Calculated properties

When Ta3Zr2C3Si2 (No. 160) is calculated with PET-OMAD-S (machine-learned potential), the elastic constant C44 is 45.49 GPa, the Poisson's ratio (Hill average) is 0.348, the longitudinal speed of sound in a polycrystal is 5.230 km/s, the transverse speed of sound in a polycrystal is 2.526 km/s and the elastic Debye temperature is 351.3 K.
When ordered InSe0.5S0.5 (No. 156) (at 4.5 GPa) is calculated with DFT (LDA), the computed smallest direct gap is 0.636 eV.